Relaxed structures from a DFT study of the reaction O-SiHCl(OH)* + H2O → O-SiH(OH)2* + HCl (co-reactant's ligand exchange; following O-H* + SiHCl3 → O-SiHCl2* + HCl and then O-SiHCl2* + H2O → O-SiHCl(OH)* + HCl; the grafted Si is bonded to one O of the surface) on α-cristobalite SiO2(101) with 4.9 single silanols per nm²

They can include metastable forms, forms that only their symmetry keeps from distorting, and reference structures, such as a clean host or a free molecule. Many lattices were held, and may come from another functional. Learned potentials proposed many of the starting structures, and made any amorphous part.

A slab (1 Cl, 19 H, 66 O and 33 Si atoms), relaxed in r2SCAN+rVV10 with the first 40 atoms held:
119
Lattice="12.8567 0 0 -2.0524 12.6918 0 0 0 25" pbc="T T F"
H 7.08 2.814 6
H 3.353 5.987 6
H -0.375 9.16 6
H 8.755 12.333 6
H 1.73 0.184 6.474
H 10.859 3.357 6.474
H 7.132 6.53 6.474
H 3.405 9.703 6.474
O 5.86 1.102 7.332
O 2.133 4.275 7.332
O 11.262 7.448 7.332
O 7.535 10.621 7.332
Si 6.589 2.542 7.355
Si 2.862 5.715 7.355
Si -0.866 8.888 7.355
Si 8.264 12.061 7.355
Si 2.254 0.294 7.843
O 9.266 0.518 7.774
Si 11.383 3.467 7.843
O 5.539 3.691 7.774
Si 7.656 6.64 7.843
O 1.812 6.864 7.774
Si 3.929 9.813 7.843
O 10.942 10.037 7.774
O 0 2.816 7.898
O 9.129 5.989 7.898
O 5.402 9.162 7.898
O 1.675 12.335 7.898
Si 5.232 0.017 8.345
O 2.383 1.84 8.29
Si 1.505 3.19 8.345
O 11.512 5.013 8.29
Si 10.634 6.363 8.345
O 7.785 8.186 8.29
Si 6.907 9.536 8.345
O 4.058 11.358 8.29
O 7.806 2.577 8.414
O 4.078 5.75 8.414
O 0.351 8.923 8.414
O 9.48 12.096 8.414
Si 9.108 1.722 8.843
Si 5.377 4.891 8.846
Si 1.65 8.065 8.846
Si 10.778 11.237 8.849
O 10.409 2.677 8.868
O 6.681 5.847 8.867
O 2.955 9.019 8.867
O -0.775 12.194 8.868
O 5.249 0.632 9.842
O 1.519 3.834 9.823
O 10.697 7.003 9.825
O 6.917 10.174 9.834
O 8.925 1.139 10.334
O 5.181 4.289 10.331
O 1.453 7.46 10.328
O 10.565 10.646 10.336
Si 4.673 0.397 11.336
Si 0.954 3.595 11.311
O 9.33 5.324 11.279
Si 10.098 6.748 11.296
O 5.591 8.494 11.33
Si 6.347 9.925 11.323
O 0.223 2.151 11.354
O 1.84 11.676 11.364
O 9.059 7.929 11.647
O 3.661 1.6 11.716
O -0.099 4.759 11.688
Si 9.51 1.331 11.828
Si 5.771 4.47 11.825
Si 2.031 7.645 11.827
Si -1.695 10.797 11.834
O 5.331 11.104 11.751
O 7.243 3.81 11.946
O -0.225 10.146 11.92
O 10.975 0.668 11.968
O 3.499 6.979 11.955
O 9.655 2.891 12.234
O 5.924 6.035 12.2
O 2.195 9.203 12.211
Si 8.757 4.231 12.313
Si 5.015 7.364 12.334
O -1.56 12.355 12.25
O 5.887 0.437 12.404
Si 12.502 1.031 12.356
O 2.181 3.67 12.354
O 11.268 6.77 12.408
O 7.558 9.952 12.394
Si 1.282 10.533 12.372
O 8.494 0.595 12.834
Si 3.462 2.79 12.801
Si -0.262 5.924 12.812
O 1.021 6.9 12.839
Si 8.856 9.072 12.777
O 10.158 10.029 12.846
Si 5.158 12.308 12.828
O 4.787 3.715 12.855
O 8.889 4.916 13.792
O -0.198 1.655 13.859
O 5.035 7.901 13.875
O 1.316 11.044 13.9
O 8.507 8.4 14.216
O 3.207 2.214 14.296
O -0.395 5.317 14.305
H 5.902 8.07 14.269
O 5.018 11.77 14.328
H 11.787 4.646 14.444
H 8.446 4.477 14.524
H 9.025 7.631 14.475
H 1.981 10.651 14.501
H 12.466 1.062 14.591
H 2.282 2.164 14.56
H 3.648 9.004 14.905
H 3.883 0.029 15.035
O 3.451 9.855 15.332
H 5.984 9.8 15.535
Si 4.83 10.717 15.534
O 4.466 0 15.804
H 4.69 0.923 15.953
Cl 4.884 11.663 17.325

A slab (1 Cl, 19 H, 66 O and 33 Si atoms), relaxed in r2SCAN+rVV10 with the first 40 atoms held:
119
Lattice="12.8567 0 0 -2.0524 12.6918 0 0 0 25" pbc="T T F"
H 7.08 2.814 6
H 3.353 5.987 6
H -0.375 9.16 6
H 8.755 12.333 6
H 1.73 0.184 6.474
H 10.859 3.357 6.474
H 7.132 6.53 6.474
H 3.405 9.703 6.474
O 5.86 1.102 7.332
O 2.133 4.275 7.332
O 11.262 7.448 7.332
O 7.535 10.621 7.332
Si 6.589 2.542 7.355
Si 2.862 5.715 7.355
Si -0.866 8.888 7.355
Si 8.264 12.061 7.355
Si 2.254 0.294 7.843
O 9.266 0.518 7.774
Si 11.383 3.467 7.843
O 5.539 3.691 7.774
Si 7.656 6.64 7.843
O 1.812 6.864 7.774
Si 3.929 9.813 7.843
O 10.942 10.037 7.774
O 0 2.816 7.898
O 9.129 5.989 7.898
O 5.402 9.162 7.898
O 1.675 12.335 7.898
Si 5.232 0.017 8.345
O 2.383 1.84 8.29
Si 1.505 3.19 8.345
O 11.512 5.013 8.29
Si 10.634 6.363 8.345
O 7.785 8.186 8.29
Si 6.907 9.536 8.345
O 4.058 11.358 8.29
O 7.806 2.577 8.414
O 4.078 5.75 8.414
O 0.351 8.923 8.414
O 9.48 12.096 8.414
Si 9.107 1.721 8.843
Si 5.378 4.893 8.847
Si 1.653 8.063 8.85
Si 10.776 11.238 8.848
O 10.409 2.677 8.868
O 6.683 5.846 8.866
O 2.951 9.026 8.866
O -0.774 12.191 8.868
O 5.234 0.63 9.839
O 1.529 3.83 9.829
O 10.677 6.989 9.832
O 6.927 10.194 9.82
O 8.92 1.127 10.329
O 5.181 4.308 10.337
O 1.491 7.454 10.336
O 10.552 10.654 10.337
Si 4.678 0.431 11.338
Si 0.957 3.606 11.318
Si 10.097 6.755 11.316
O 5.591 8.515 11.296
Si 6.336 9.95 11.301
O 0.24 2.157 11.361
O 9.342 5.329 11.361
O 1.814 11.728 11.441
O 3.681 1.649 11.708
O -0.088 4.778 11.689
O 9.059 7.94 11.662
O 5.315 11.13 11.701
Si 9.513 1.308 11.821
Si 5.788 4.512 11.825
Si 2.058 7.655 11.841
Si -1.713 10.809 11.834
O 10.988 0.658 11.94
O 7.243 3.822 11.934
O -0.245 10.146 11.909
O 3.53 7.022 12.024
O 9.649 2.866 12.227
O 5.952 6.074 12.196
O 2.184 9.227 12.195
O -1.549 12.364 12.253
O 5.904 0.481 12.383
Si 12.501 1.037 12.353
O 2.17 3.679 12.385
Si 8.754 4.204 12.355
O 11.29 6.807 12.404
Si 5.059 7.415 12.363
O 7.551 9.984 12.369
Si 1.253 10.532 12.37
O 8.53 0.54 12.83
Si 3.486 2.837 12.788
Si -0.252 5.946 12.812
O 1.041 6.909 12.845
Si 8.835 9.097 12.773
Si 5.157 12.309 12.807
O 4.784 3.781 12.858
O 10.143 10.049 12.853
O -0.22 1.665 13.855
O 8.867 4.807 13.869
O 5.163 7.997 13.877
O 1.263 10.953 13.946
H 6.056 8.161 14.209
O 8.449 8.446 14.214
O 3.26 2.212 14.287
O -0.407 5.343 14.305
O 4.919 11.669 14.26
H 11.671 4.803 14.473
H 8.948 7.675 14.502
H 1.956 10.497 14.534
H 12.252 1.163 14.579
H 2.341 2.207 14.583
H 8.452 4.281 14.562
H 1.774 12.177 14.742
H 4.355 1.002 15.087
O 4.449 0.047 15.32
H 3.733 9.761 15.417
Cl 6.717 1.539 15.571
O 3.148 10.511 15.576
Si 4.007 12.024 15.581
H 4.59 11.9 16.919

A slab (1 Cl, 19 H, 66 O and 33 Si atoms), relaxed in r2SCAN+rVV10 with the first 40 atoms held:
119
Lattice="12.8567 0 0 -2.0524 12.6918 0 0 0 25" pbc="T T F"
H 7.08 2.814 6
H 3.353 5.987 6
H -0.375 9.16 6
H 8.755 12.333 6
H 1.73 0.184 6.474
H 10.859 3.357 6.474
H 7.132 6.53 6.474
H 3.405 9.703 6.474
O 5.86 1.102 7.332
O 2.133 4.275 7.332
O 11.262 7.448 7.332
O 7.535 10.621 7.332
Si 6.589 2.542 7.355
Si 2.862 5.715 7.355
Si -0.866 8.888 7.355
Si 8.264 12.061 7.355
Si 2.254 0.294 7.843
O 9.266 0.518 7.774
Si 11.383 3.467 7.843
O 5.539 3.691 7.774
Si 7.656 6.64 7.843
O 1.812 6.864 7.774
Si 3.929 9.813 7.843
O 10.942 10.037 7.774
O 0 2.816 7.898
O 9.129 5.989 7.898
O 5.402 9.162 7.898
O 1.675 12.335 7.898
Si 5.232 0.017 8.345
O 2.383 1.84 8.29
Si 1.505 3.19 8.345
O 11.512 5.013 8.29
Si 10.634 6.363 8.345
O 7.785 8.186 8.29
Si 6.907 9.536 8.345
O 4.058 11.358 8.29
O 7.806 2.577 8.414
O 4.078 5.75 8.414
O 0.351 8.923 8.414
O 9.48 12.096 8.414
Si 9.107 1.72 8.843
Si 5.377 4.894 8.847
Si 1.653 8.064 8.85
Si 10.776 11.238 8.848
O 10.409 2.677 8.868
O 6.683 5.846 8.866
O 2.951 9.025 8.867
O -0.774 12.191 8.869
O 5.237 0.628 9.84
O 1.528 3.829 9.83
O 10.678 6.989 9.831
O 6.927 10.192 9.821
O 8.921 1.128 10.33
O 5.18 4.31 10.338
O 1.487 7.455 10.336
O 10.549 10.654 10.336
Si 4.673 0.427 11.337
Si 0.953 3.605 11.319
Si 10.094 6.757 11.313
O 5.589 8.513 11.295
Si 6.335 9.948 11.301
O 0.234 2.157 11.361
O 9.335 5.332 11.355
O 1.803 11.727 11.431
O 3.679 1.648 11.703
O -0.09 4.779 11.69
O 9.058 7.943 11.658
O 5.314 11.13 11.698
Si 9.508 1.311 11.824
Si 5.782 4.513 11.828
Si 2.052 7.657 11.841
Si -1.719 10.809 11.835
O 7.238 3.824 11.939
O -0.252 10.144 11.91
O 10.982 0.661 11.952
O 3.525 7.023 12.021
O 9.644 2.87 12.225
O 5.944 6.074 12.202
O 2.178 9.229 12.195
O -1.554 12.364 12.253
O 5.892 0.469 12.391
Si 12.498 1.038 12.356
O 2.166 3.675 12.386
Si 8.751 4.209 12.352
O 11.284 6.804 12.404
Si 5.052 7.417 12.363
O 7.545 9.981 12.372
Si 1.245 10.534 12.367
O 8.52 0.546 12.829
Si 3.482 2.832 12.788
Si -0.256 5.947 12.813
O 1.036 6.911 12.845
Si 8.831 9.096 12.773
Si 5.153 12.305 12.808
O 4.779 3.779 12.858
O 10.136 10.051 12.855
O -0.215 1.667 13.858
O 8.868 4.817 13.863
O 5.149 8.005 13.876
O 1.26 10.961 13.94
H 6.04 8.169 14.213
O 8.447 8.438 14.212
O 3.256 2.202 14.284
O -0.41 5.343 14.305
O 4.924 11.66 14.259
H 11.667 4.806 14.475
H 8.939 7.66 14.494
H 1.954 10.5 14.527
H 12.256 1.166 14.582
H 2.337 2.196 14.577
H 8.451 4.295 14.559
H 1.771 12.176 14.752
H 4.371 0.989 15.11
O 4.45 0.033 15.337
H 3.73 9.743 15.363
Cl 6.722 1.513 15.594
O 3.147 10.489 15.551
Si 4.009 12.001 15.582
H 4.587 11.857 16.92

A slab (1 Cl, 19 H, 66 O and 33 Si atoms), relaxed in r2SCAN+rVV10 with the first 40 atoms held:
119
Lattice="12.8567 0 0 -2.0524 12.6918 0 0 0 25" pbc="T T F"
H 7.08 2.814 6
H 3.353 5.987 6
H -0.375 9.16 6
H 8.755 12.333 6
H 1.73 0.184 6.474
H 10.859 3.357 6.474
H 7.132 6.53 6.474
H 3.405 9.703 6.474
O 5.86 1.102 7.332
O 2.133 4.275 7.332
O 11.262 7.448 7.332
O 7.535 10.621 7.332
Si 6.589 2.542 7.355
Si 2.862 5.715 7.355
Si -0.866 8.888 7.355
Si 8.264 12.061 7.355
Si 2.254 0.294 7.843
O 9.266 0.518 7.774
Si 11.383 3.467 7.843
O 5.539 3.691 7.774
Si 7.656 6.64 7.843
O 1.812 6.864 7.774
Si 3.929 9.813 7.843
O 10.942 10.037 7.774
O 0 2.816 7.898
O 9.129 5.989 7.898
O 5.402 9.162 7.898
O 1.675 12.335 7.898
Si 5.232 0.017 8.345
O 2.383 1.84 8.29
Si 1.505 3.19 8.345
O 11.512 5.013 8.29
Si 10.634 6.363 8.345
O 7.785 8.186 8.29
Si 6.907 9.536 8.345
O 4.058 11.358 8.29
O 7.806 2.577 8.414
O 4.078 5.75 8.414
O 0.351 8.923 8.414
O 9.48 12.096 8.414
Si 9.107 1.722 8.843
Si 10.775 11.236 8.849
O 10.41 2.676 8.867
Si 5.375 4.893 8.85
O 6.683 5.843 8.867
Si 1.651 8.066 8.85
O 2.955 9.021 8.867
O -0.775 12.19 8.868
O 5.276 0.628 9.841
O 1.524 3.813 9.837
O 10.68 6.99 9.831
O 6.939 10.169 9.828
O 8.917 1.141 10.333
O 5.155 4.328 10.345
O 1.465 7.484 10.344
O 10.536 10.646 10.332
Si 4.649 0.386 11.308
O 0.182 2.145 11.344
Si 0.94 3.577 11.322
O 9.306 5.316 11.304
Si 10.075 6.737 11.301
O 5.586 8.477 11.302
Si 6.334 9.912 11.297
O 1.776 11.684 11.294
O 9.037 7.923 11.647
O 3.659 1.611 11.653
O -0.09 4.763 11.693
O 5.305 11.102 11.656
Si 9.472 1.33 11.837
Si 5.731 4.492 11.849
Si -1.744 10.798 11.836
O 7.199 3.825 11.936
Si 2.007 7.68 11.857
O -0.275 10.142 11.916
O 10.935 0.669 11.998
O 3.478 7.038 12.026
O 9.602 2.886 12.255
Si 8.708 4.231 12.336
O 5.872 6.048 12.275
O 2.14 9.242 12.254
Si 1.225 10.576 12.34
O -1.6 12.355 12.252
O 5.824 0.371 12.426
Si 12.466 1.035 12.361
O 2.14 3.601 12.403
O 11.247 6.76 12.411
Si 5.004 7.41 12.375
O 7.524 9.952 12.389
O 8.446 0.568 12.813
Si 3.455 2.745 12.793
Si -0.277 5.924 12.817
O 0.99 6.921 12.849
Si 8.816 9.064 12.775
Si 5.134 12.259 12.774
O 4.744 3.713 12.858
O 10.113 10.03 12.851
O 8.803 4.903 13.821
O 1.279 11.193 13.837
O -0.212 1.669 13.857
O 5.069 8.05 13.88
H 5.958 8.192 14.236
O 8.447 8.387 14.208
O 5.035 11.59 14.235
O 3.273 2.051 14.254
O -0.411 5.32 14.31
H 8.891 7.562 14.433
H 2.359 1.923 14.528
H 8.292 4.454 14.506
H 11.751 4.673 14.464
H 1.767 10.653 14.49
H 12.337 1.134 14.594
H 4.438 0.239 14.996
H 3.65 9.371 14.985
O 3.205 10.113 15.427
Si 4.087 11.494 15.545
O 5.136 0.091 15.654
H 6.094 1.599 15.65
Cl 7.04 2.511 15.728
H 4.915 11.521 16.751

A slab (1 Cl, 17 H, 65 O and 33 Si atoms), relaxed in r2SCAN+rVV10 with the first 40 atoms held:
116
Lattice="12.8567 0 0 -2.0524 12.6918 0 0 0 25" pbc="T T F"
H 7.08 2.814 6
H 3.353 5.987 6
H -0.375 9.16 6
H 8.755 12.333 6
H 1.73 0.184 6.474
H 10.859 3.357 6.474
H 7.132 6.53 6.474
H 3.405 9.703 6.474
O 5.86 1.102 7.332
O 2.133 4.275 7.332
O 11.262 7.448 7.332
O 7.535 10.621 7.332
Si 6.589 2.542 7.355
Si 2.862 5.715 7.355
Si -0.866 8.888 7.355
Si 8.264 12.061 7.355
Si 2.254 0.294 7.843
O 9.266 0.518 7.774
Si 11.383 3.467 7.843
O 5.539 3.691 7.774
Si 7.656 6.64 7.843
O 1.812 6.864 7.774
Si 3.929 9.813 7.843
O 10.942 10.037 7.774
O 0 2.816 7.898
O 9.129 5.989 7.898
O 5.402 9.162 7.898
O 1.675 12.335 7.898
Si 5.232 0.017 8.345
O 2.383 1.84 8.29
Si 1.505 3.19 8.345
O 11.512 5.013 8.29
Si 10.634 6.363 8.345
O 7.785 8.186 8.29
Si 6.907 9.536 8.345
O 4.058 11.358 8.29
O 7.806 2.577 8.414
O 4.078 5.75 8.414
O 0.351 8.923 8.414
O 9.48 12.096 8.414
Si 9.111 1.723 8.846
O 10.41 2.68 8.865
Si 5.379 4.893 8.855
O 6.679 5.851 8.866
Si 1.648 8.065 8.852
O 2.954 9.018 8.868
Si 10.775 11.237 8.851
O -0.772 12.187 8.867
O 5.256 0.616 9.848
O 1.545 3.834 9.822
O 10.675 7.02 9.815
O 6.906 10.161 9.835
O 8.947 1.148 10.344
O 1.44 7.477 10.343
O 10.521 10.664 10.338
O 5.198 4.324 10.357
O 0.156 2.11 11.221
O 9.196 5.351 11.186
Si 9.997 6.757 11.247
Si 4.611 0.377 11.309
Si 0.893 3.552 11.265
O 5.471 8.533 11.319
Si 6.278 9.94 11.302
O 1.761 11.662 11.308
O 3.609 1.598 11.643
O -0.161 4.728 11.606
O 8.978 7.958 11.591
O 5.287 11.163 11.663
Si 9.46 1.395 11.86
Si 5.69 4.522 11.89
Si 1.919 7.654 11.878
Si 11.064 10.824 11.854
O -0.326 10.164 11.952
O 10.918 0.759 12.116
O 7.167 3.917 12.122
O 3.396 7.036 12.088
O 9.583 2.964 12.218
Si 8.713 4.317 12.343
O 5.796 6.091 12.277
O 2.047 9.209 12.294
O -1.638 12.379 12.27
O 5.775 0.401 12.44
Si 12.475 1.088 12.369
O 2.055 3.596 12.39
O 11.153 6.741 12.379
Si 4.923 7.442 12.386
O 7.458 9.95 12.404
Si 1.179 10.576 12.368
Si -0.395 5.862 12.742
O 8.39 0.662 12.816
Si 3.375 2.738 12.772
O 4.652 3.73 12.844
O 0.884 6.85 12.828
Si 8.763 9.063 12.757
O 10.047 10.043 12.843
Si 5.103 12.322 12.779
O -0.147 1.788 13.823
O 8.943 5.019 13.798
O 5.028 8.071 13.898
O 1.26 11.207 13.853
H 9.848 4.968 14.143
H 0.751 1.723 14.181
O 3.009 2.069 14.208
O -0.761 5.15 14.161
H 5.929 8.167 14.241
O 8.409 8.325 14.163
O 5.034 11.663 14.249
H -0.392 4.273 14.323
H 8.737 7.425 14.284
H 3.554 1.345 14.541
H 1.774 10.688 14.497
H 3.734 9.182 14.836
O 3.308 9.922 15.311
Si 4.288 11.194 15.594
Cl 5.123 -0.001 16.277
H 5.294 10.915 16.622

A slab (18 H, 66 O and 33 Si atoms), relaxed in r2SCAN+rVV10 with the first 40 atoms held:
117
Lattice="12.8567 0 0 -2.0524 12.6918 0 0 0 25" pbc="T T F"
H 7.08 2.814 6
H 3.353 5.987 6
H -0.375 9.16 6
H 8.755 12.333 6
H 1.73 0.184 6.474
H 10.859 3.357 6.474
H 7.132 6.53 6.474
H 3.405 9.703 6.474
O 5.86 1.102 7.332
O 2.133 4.275 7.332
O 11.262 7.448 7.332
O 7.535 10.621 7.332
Si 6.589 2.542 7.355
Si 2.862 5.715 7.355
Si -0.866 8.888 7.355
Si 8.264 12.061 7.355
Si 2.254 0.294 7.843
O 9.266 0.518 7.774
Si 11.383 3.467 7.843
O 5.539 3.691 7.774
Si 7.656 6.64 7.843
O 1.812 6.864 7.774
Si 3.929 9.813 7.843
O 10.942 10.037 7.774
O 0 2.816 7.898
O 9.129 5.989 7.898
O 5.402 9.162 7.898
O 1.675 12.335 7.898
Si 5.232 0.017 8.345
O 2.383 1.84 8.29
Si 1.505 3.19 8.345
O 11.512 5.013 8.29
Si 10.634 6.363 8.345
O 7.785 8.186 8.29
Si 6.907 9.536 8.345
O 4.058 11.358 8.29
O 7.806 2.577 8.414
O 4.078 5.75 8.414
O 0.351 8.923 8.414
O 9.48 12.096 8.414
Si 9.107 1.722 8.842
Si 5.377 4.894 8.849
Si 1.651 8.066 8.849
Si 10.775 11.236 8.847
O 10.41 2.676 8.868
O 6.683 5.846 8.867
O 2.955 9.021 8.867
O -0.776 12.19 8.868
O 5.276 0.63 9.839
O 1.526 3.808 9.84
O 10.692 6.996 9.828
O 6.929 10.174 9.829
O 8.912 1.141 10.333
O 5.172 4.322 10.345
O 1.466 7.472 10.338
O 10.522 10.647 10.328
Si 4.648 0.387 11.307
O 0.176 2.144 11.349
Si 0.944 3.57 11.326
O 9.311 5.315 11.278
Si 10.084 6.737 11.294
O 5.579 8.487 11.303
Si 6.333 9.919 11.305
O 1.78 11.685 11.291
O 3.657 1.613 11.647
O 9.04 7.918 11.64
O -0.083 4.761 11.695
O 5.315 11.107 11.692
Si 9.47 1.327 11.837
Si 2.008 7.68 11.849
Si -1.741 10.791 11.825
Si 5.737 4.496 11.851
O -0.273 10.137 11.876
O 10.93 0.659 11.994
O 7.209 3.836 11.972
O 3.478 7.034 12.025
O 2.147 9.244 12.226
O -1.601 12.348 12.247
O 9.611 2.885 12.254
Si 8.731 4.238 12.325
O 5.876 6.053 12.268
Si 1.221 10.57 12.328
O 5.824 0.383 12.423
Si 12.462 1.025 12.358
O 2.142 3.592 12.409
O 11.247 6.751 12.411
Si 5.003 7.412 12.37
O 7.531 9.944 12.39
O 8.438 0.589 12.826
Si 3.463 2.741 12.796
Si -0.271 5.924 12.816
O 0.989 6.929 12.845
Si 8.825 9.058 12.77
O 10.123 10.02 12.845
Si 5.125 12.272 12.803
O 4.749 3.716 12.858
O 8.877 4.93 13.801
O 1.235 11.162 13.828
O -0.225 1.654 13.858
O 5.072 8.041 13.879
H 5.961 8.188 14.232
O 8.465 8.373 14.202
O 3.313 2.056 14.263
O -0.399 5.317 14.309
O 5.017 11.647 14.277
H 11.816 4.615 14.441
H 8.932 7.559 14.421
H 2.416 1.808 14.513
H 8.461 4.477 14.539
H 1.776 10.656 14.47
H 12.364 1.096 14.593
H 3.691 9.315 14.875
H 4.54 0.34 15.134
O 3.214 10.033 15.324
Si 4.059 11.425 15.576
O 3.031 12.642 15.832
H 4.908 11.319 16.766
